DFT results

## α-cristobalite SiO2(101) with 4.9 single silanols per nm², reaction O-SiH2(SiH3)* + O3 → O-SiH(SiH3)(OOOH)* (oxidant's insertion; following O-H* + Si3H8 → O-SiH2(SiH3)* + SiH4; the grafted Si is bonded to one O of the surface), 1.63 nm² cell
transition-state theory on r2SCAN+rVV10 results
remark: not checked against measurements; one determinant describes ozone poorly
log10 of the rate constant of crossing the barrier in s⁻¹ (from the adsorbed state, 300 °C): 10.7
log10 of the rate constant of crossing the barrier in s⁻¹ (from the adsorbed state, 400 °C): 10.9